Calculated properties

Task: estimate the PBEsol ΔSCF on r2SCAN+rVV10 geometries result for an N atom (in C9H17N2Zr; bonded to 2 C and Zr, and to Zn of the surface; one of 2 alike) of reacted ZrCp(NMe2)3 (split into C9H17N2Zr (on O and Zn) and C2H6N (on Ga)) on InGaZnO4 (amorphous, bare surface) (at a coverage of 0.86/nm²) (remark: not checked against measurements; one small patch, and a learned potential made the glass; other products may be lower).
Answer: N 1s chemical shift relative to N bonded to 2 C and Zr in gaseous cyclopentadienyltris(dimethylamido)zirconium, averaged over 3 such atoms 1.70 eV

Q: What does LAK on r2SCAN geometries give for an O atom (bonded to 2 Ga and 1 Zn; 2.88 Å from the defect) at an O vacancy holding one H (charge +1; as H on metal; the missing O was bonded to 1 Ga and 2 Zn; nearest metals Zn at 1.7 Å, Zn at 2.0 Å, Ga at 2.9 Å, Ga at 3.0 Å and Ga at 3.4 Å) in amorphous Ga-Zn oxide (Ga:Zn = 1:1) (remark: such values missed their lab check; a learned potential made the glass)?
A: The ¹⁷O C_Q is -4.35 MHz.

Task: estimate the HSE06 ΔSCF on r2SCAN+rVV10 geometries result for a surface O atom (bonded to H and Ta, and to Al of the adsorbate; 2.3 Å below the adsorbate-free surface's top heavy atom) beside the adsorbed product of the step O-H* + O-AlMe2* → (O)2AlMe* + CH4 (earlier: AlMe3 monomer binds at O-H and loses Me as CH4) on a-Ta2O5 (4.7 OH/nm²) (at a coverage of 0.79/nm²) (remark: its lab check passed, but had no case like this; one small patch, and a learned potential made the glass; the surface is metastable, as it has a lower form; the product may have lower forms).
Answer: binding energy Eb of the oxygen 1s level with respect to the vacuum level of the surface without adsorbates (calibrated to one measured line) 537.16 eV and O 1s chemical shift referenced to the substrate's own O 1s line 1.84 eV

Q: What does r2SCAN+rVV10 give for the reaction HCl(g) → Cl(surface) + 1/2 H2(g) on initially bare AlN(10-10), after adsorbing 8.6 Cl per nm² (0.93 nm² cell) (remark: not checked against measurements; a rebuilt layer, which a real surface needn't reach)?
A: The mean energy of reaction for building up this coverage from zero is -1.02 eV.

Q: What does r2SCAN ΔSCF on r2SCAN+rVV10 geometries give for a C atom (bonded to 3 H and C; 2.6 Å above the adsorbate-free surface's top heavy atom) of intact adsorbed AlEt3 on bare β-Si3N4(0001) (coverage 0.67 per nm²) (remark: its lab check passed, but had no case like this; the surface is metastable, as it has a lower form; at best metastable, as a reacted form is lower)?
A: The binding energy Eb of the carbon 1s level with respect to the vacuum level of the surface without adsorbates (calibrated to one measured line) is 290.93 eV.

Q: What does r2SCAN meta-GGA give for the Sb-O pair (Sb_{Si}–O_{i}) in zinc-blende Si0.5Ge0.5 (an ordered alloy, charge -1, Cs symmetry, local vibrational mode: the 3rd highest of 8, mostly of atoms other than the defect's O)?
A: The harmonic frequency ω is 451 1/cm and the harmonic wavenumber for a supercell of 64 lattice sites with single-k-point sampling is 449 1/cm.

Task: estimate the HSE06-D3(BJ)//r2SCAN+rVV10 with a ωB97M-V cluster correction result for the etch step Cl2(g) → Cl (held as an anion, near the surface but with no covalent bond to it) + Cl (on the site's own Si and its neighbour Si), with the surface's Si-Si (the named bond) parted (the first reaction of Cl2 near the Si-Si dimer bond of (*Si)2(*SiCl)SiCl; biaxially strained by -2%) on Si(100)-(2×1), with one Cl on each dimer atom (1.14 nm² cell) (remark: r2SCAN+rVV10 missed its lab check on barriers; another bond may react more easily).
Answer: E(TS) − E(adsorbed reactants) 1.12 eV, transition-state energy relative to the separated reactants 0.96 eV, reverse barrier height 0.66 eV and overall forward barrier (maximum energy rise between any two states in reaction order) 1.12 eV

Q: What does DFT (PBEsol) give for the band of the antisymmetric Al-C stretch of CH3 bonded to Al (mixed with the rock of CH3 bonded to Al; the higher in wavenumber of 2 such; 2 modes per cell) at the reacting site after the step O-SiMe3* + Al2Me6 → O-Al2Me5* + SiMe4 (earlier: SiMe3(NMe2) binds at O-H and loses NMe2 as HNMe2) on hydroxylated alpha-Al2O3 (0001) carrying 15.3 × 10¹⁴ bridging OH/cm² (in-plane cell area of 1.4 nm²) (remark: such values missed their lab check in r2SCAN+rVV10; the product may have lower forms)?
A: The intensity-weighted average harmonic wavenumber is 631 1/cm.

Task: estimate the r2SCAN+rVV10 result for polar orthorhombic (space group No. 29) HfO2 co-substituted with Al (3.12% of cation sites) and Sc (3.12% of cation sites) plus compensating O-site vacancies (1.56% of O sites) (σ = 0, single SQS configuration, Hf30AlScO63).
Answer: direction-averaged clamped-strain static permittivity 20.7, ε11^S (static, a = long axis) 18.4, ε22^S (static) 22.3 and εc at fixed strain (static, polar axis) 21.3

Task: estimate the harmonic transition-state theory on rev-vdW-DF2 result for the elementary step cyclo[C(CHCHO)CHCHCHCH]* → cyclo[C(CHCO)CHCHCHCH]* + H* on the Rh(100) surface (remark: this method missed its lab check on barriers).
Answer: lg(k_fwd/s⁻¹) at 200 °C 8.3, lg(k_fwd/s⁻¹) at 300 °C 9.2, lg(k_fwd/s⁻¹) at 400 °C 9.8, log10 of the reverse rate constant in s⁻¹ at 300 °C, per site at unit coverages 7.4 and base-10 logarithm of the reactive sticking coefficient at 300 °C 0.0

Q: What does LAK + Landauer transport give for the F impurity in a Σ7 [-111](321) symmetric tilt boundary of FCC Cu (occupying Cu lattice sites, 1.05 solutes per nm²) (remark: the same calculation in r2SCAN missed its lab check on pure metals' clean boundaries; may not be converged)?
A: The RA_doped − RA_clean is 0.087 fΩ m², the resistance-area product is 0.249 fΩ m², the mean electron reflection probability is 22.2 % and the areal Landauer conductance is 0.8886 ×10¹⁵ S/m².

Task: estimate the harmonic transition-state theory on r2SCAN+rVV10//rev-vdW-DF2 result for the elementary step SiBrN(CH3)2* + * → N(CH3)2* + SiBr* on Si-terminated Mo5Si3(110) (remark: the same calculation in rev-vdW-DF2 missed its lab check on barriers).
Answer: lg(k_fwd/s⁻¹) at 200 °C 1.3, lg(k_fwd/s⁻¹) at 300 °C 3.1, lg(k_fwd/s⁻¹) at 400 °C 4.4 and log10 of the reverse rate constant in s⁻¹ at 300 °C, per site at unit coverages 0.8